According to HSE06, a $\mathrm{O_{N}}$-$\mathrm{V_{B}}$ pair in h-boron nitride (at the measured lattice, charge 0, C2v symmetry, atom: the defect's O, with 2 B as neighbours) has a single-atom (Einstein) wavenumber (stiffest axis, with all other atoms held) of 947 cm-1.

According to r2SCAN, a $\mathrm{N_{O}}$-$\mathrm{H_{i}}$ pair in polar orthorhombic hafnium oxide [No. 29] (charge +2, at a 3-fold site of O, C1 symmetry, atom: the defect's N, with 1 H, 1 O and 2 Hf as neighbours) has a single-atom (Einstein) wavenumber (stiffest axis, with all other atoms held) of 986 cm-1, a single-atom (Einstein) wavenumber (middle axis, with all other atoms held) of 730 cm-1 and a single-atom (Einstein) wavenumber (softest axis, with all other atoms held) of 612 cm-1.

At the r2SCAN level, a $\mathrm{F_{O}}$-$\mathrm{H_{i}}$ pair in wurtzite beryllium oxide [No. 186] (charge -2, Cs symmetry, atom: the defect's H, with 3 Be as neighbours) shows a single-atom (Einstein) wavenumber (stiffest axis, with all other atoms held) of 2027 cm-1, a single-atom (Einstein) wavenumber (middle axis, with all other atoms held) of 1913 cm-1 and a single-atom (Einstein) wavenumber (softest axis, with all other atoms held) of 1626 cm-1.

At the r2SCAN level, a $\mathrm{B_{Ge}}$-$\mathrm{N_{Ge}}$ pair in germanium-I (at the measured lattice, charge 0, C3v symmetry, atom: the defect's B, with 3 Ge as neighbours) shows a single-atom (Einstein) wavenumber (stiffest axis, with all other atoms held) of 594 cm-1, a single-atom (Einstein) wavenumber (middle axis, with all other atoms held) of 594 cm-1 and a single-atom (Einstein) wavenumber (softest axis, with all other atoms held) of 338 cm-1.

According to r2SCAN, a $\mathrm{P_{Si}}$-$\mathrm{Y_{Hf}}$ pair in HfSiO$_{4}$ (hafnium silicate) [No. 141] (charge 0, C2v symmetry, atom: the defect's P, with 4 O as neighbours) has a single-atom (Einstein) wavenumber (stiffest axis, with all other atoms held) of 803 cm-1, a single-atom (Einstein) wavenumber (middle axis, with all other atoms held) of 737 cm-1 and a single-atom (Einstein) wavenumber (softest axis, with all other atoms held) of 694 cm-1.

At the RPBE at r2SCAN's lattice level, $\mathrm{Si_{i}}$ in beta-silicon carbide (3C polytype, charge +4, Td symmetry, atom: the defect's Si, with 4 C and 6 Si as neighbours) shows a single-atom (Einstein) wavenumber (stiffest axis, with all other atoms held) of 553 cm-1.

According to r2SCAN, a $\mathrm{Mg_{Al}}$-$\mathrm{N_{O}}$ pair in θ-alumina (charge +1, at a 3-fold site of O, C1 symmetry, atom: the defect's N, with 1 O and 2 Al as neighbours) has a single-atom (Einstein) wavenumber (stiffest axis, with all other atoms held) of 807 cm-1, a single-atom (Einstein) wavenumber (middle axis, with all other atoms held) of 632 cm-1 and a single-atom (Einstein) wavenumber (softest axis, with all other atoms held) of 389 cm-1.

According to r2SCAN, a $\mathrm{Si_{Y}}$-$\mathrm{H_{i}}$ pair in cubic yttrium oxide (charge +2, C1 symmetry, atom: the defect's Si, with 4 O as neighbours) has a single-atom (Einstein) wavenumber (stiffest axis, with all other atoms held) of 602 cm-1, a single-atom (Einstein) wavenumber (middle axis, with all other atoms held) of 589 cm-1 and a single-atom (Einstein) wavenumber (softest axis, with all other atoms held) of 558 cm-1.

At the r2SCAN level, a $\mathrm{Be_{Ga}}$-$\mathrm{Be_{i}}$ pair in wurtzite gallium nitride [No. 186] (charge +1, Cs symmetry, atom: the defect's Be with the shorter distance to its nearest N, with 3 N and 1 Be as neighbours) shows a single-atom (Einstein) wavenumber (stiffest axis, with all other atoms held) of 908 cm-1, a single-atom (Einstein) wavenumber (middle axis, with all other atoms held) of 495 cm-1 and a single-atom (Einstein) wavenumber (softest axis, with all other atoms held) of 417 cm-1.

At the PBEsol at r2SCAN's lattice level, $\mathrm{S_{O}}$ in ordered Hf$_{0.5}$Zr$_{0.5}$O$_{2}$ [No. 7] (polar orthorhombic phase, Hf and Zr in alternate (001) planes, charge +2, at a 3-fold site of O, C1 symmetry, atom: the defect's S, with 1 O, 2 Hf and 2 Zr as neighbours) shows a single-atom (Einstein) wavenumber (stiffest axis, with all other atoms held) of 500 cm-1.

According to HSE06 at r2SCAN's lattice, $\mathrm{P_{Al}}$ in wurtzite aluminum nitride [No. 186] (charge 0, C3v symmetry, atom: the defect's P, with 3 N as neighbours) has a single-atom (Einstein) wavenumber (stiffest axis, with all other atoms held) of 485 cm-1.

At the RPBE at r2SCAN's lattice level, Al on Sc's site in cubic Sc2O3 [Ia-3] (charge -1, C1 but nearly S6 symmetry, atom: the defect's Al, with 6 O as neighbours) shows a single-atom (Einstein) wavenumber (stiffest axis, with all other atoms held) of 405 cm-1.

At the r2SCAN level, $\mathrm{C_{i}}$ in cubic diamond (carbon) (charge -2, Cs symmetry, atom: the defect's C, with 4 C as neighbours) (remark: the structure may be metastable in r2SCAN) shows a single-atom (Einstein) wavenumber (stiffest axis, with all other atoms held) of 1381 cm-1, a single-atom (Einstein) wavenumber (middle axis, with all other atoms held) of 1186 cm-1 and a single-atom (Einstein) wavenumber (softest axis, with all other atoms held) of 948 cm-1.

At the r2SCAN level, a $\mathrm{N_{Se}}$-$\mathrm{O_{Se}}$ pair in 2H-tungsten diselenide (2H polytype, at the measured lattice, charge -1, C3v symmetry, atom: the defect's O, with 3 W and 1 N as neighbours) shows a single-atom (Einstein) wavenumber (stiffest axis, with all other atoms held) of 592 cm-1, a single-atom (Einstein) wavenumber (middle axis, with all other atoms held) of 430 cm-1 and a single-atom (Einstein) wavenumber (softest axis, with all other atoms held) of 428 cm-1.

According to r2SCAN, a $\mathrm{Be_{Ga}}$-$\mathrm{V_{As}}$ pair in zinc-blende gallium arsenide [No. 216] (charge +2, C3v symmetry, atom: the defect's Be, with 3 As as neighbours) has a single-atom (Einstein) wavenumber (stiffest axis, with all other atoms held) of 546 cm-1, a single-atom (Einstein) wavenumber (middle axis, with all other atoms held) of 545 cm-1 and a single-atom (Einstein) wavenumber (softest axis, with all other atoms held) of 305 cm-1.

At the r2SCAN level, a $\mathrm{Hf_{Zr}}$-$\mathrm{Si_{Zr}}$ pair in monoclinic zirconia [No. 14] (charge 0, C1 symmetry, atom: the defect's Si, with 4 O as neighbours) (remark: the structure may be metastable in r2SCAN) shows a single-atom (Einstein) wavenumber (stiffest axis, with all other atoms held) of 634 cm-1, a single-atom (Einstein) wavenumber (middle axis, with all other atoms held) of 618 cm-1 and a single-atom (Einstein) wavenumber (softest axis, with all other atoms held) of 513 cm-1.

At the RPBE at r2SCAN's lattice level, a $\mathrm{Al_{Si}}$-$\mathrm{F_{i}}$ pair in low quartz (silica) (charge -1, C1 symmetry, atom: the defect's Al, with 4 O as neighbours) shows a single-atom (Einstein) wavenumber (stiffest axis, with all other atoms held) of 588 cm-1.

At the r2SCAN level, a $\mathrm{P_{Si}}$-$\mathrm{O_{i}}$ pair in beta-silicon nitride [No. 176] (charge 0, Cs symmetry, atom: the defect's P, with 1 O and 3 N as neighbours) shows a single-atom (Einstein) wavenumber (stiffest axis, with all other atoms held) of 762 cm-1, a single-atom (Einstein) wavenumber (middle axis, with all other atoms held) of 641 cm-1 and a single-atom (Einstein) wavenumber (softest axis, with all other atoms held) of 595 cm-1.

At the r2SCAN level, C on S's site next to a vacancy of S in 2H-MoS2 [P63/mmc] (2H polytype, at the measured lattice, charge -1, Cs but nearly C3v symmetry, atom: the defect's C, with 3 Mo as neighbours) shows a single-atom (Einstein) wavenumber (stiffest axis, with all other atoms held) of 709 cm-1, a single-atom (Einstein) wavenumber (middle axis, with all other atoms held) of 696 cm-1 and a single-atom (Einstein) wavenumber (softest axis, with all other atoms held) of 478 cm-1.

According to r2SCAN, N on Te's site in ZnTe [F-43m] (charge -1, Td symmetry, atom: the defect's N, with 4 Zn as neighbours) has a single-atom (Einstein) wavenumber (stiffest axis, with all other atoms held) of 490 cm-1, a single-atom (Einstein) wavenumber (middle axis, with all other atoms held) of 490 cm-1 and a single-atom (Einstein) wavenumber (softest axis, with all other atoms held) of 489 cm-1.

At the r2SCAN level, a $\mathrm{Be_{Al}}$-$\mathrm{O_{As}}$ pair in zinc-blende aluminum arsenide (charge 0, C3v symmetry, atom: the defect's Be, with 3 As as neighbours) shows a single-atom (Einstein) wavenumber (stiffest axis, with all other atoms held) of 536 cm-1, a single-atom (Einstein) wavenumber (middle axis, with all other atoms held) of 535 cm-1 and a single-atom (Einstein) wavenumber (softest axis, with all other atoms held) of 303 cm-1.

According to r2SCAN, a $\mathrm{N_{O}}$-$\mathrm{N_{O}}$ pair in anatase titanium dioxide [No. 141] (charge +2, Ci but nearly C2h symmetry, atom: one of the defect's two N, with 1 N and 3 Ti as neighbours) has a single-atom (Einstein) wavenumber (stiffest axis, with all other atoms held) of 1112 cm-1, a single-atom (Einstein) wavenumber (middle axis, with all other atoms held) of 655 cm-1 and a single-atom (Einstein) wavenumber (softest axis, with all other atoms held) of 299 cm-1.

At the r2SCAN level, a $\mathrm{N_{O}}$-$\mathrm{N_{O}}$ pair in bixbyite indium oxide (charge +1, C2 symmetry, atom: one of the defect's two N, with 1 N, 3 In and 1 O as neighbours) shows a single-atom (Einstein) wavenumber (stiffest axis, with all other atoms held) of 734 cm-1, a single-atom (Einstein) wavenumber (middle axis, with all other atoms held) of 437 cm-1 and a single-atom (Einstein) wavenumber (softest axis, with all other atoms held) of 432 cm-1.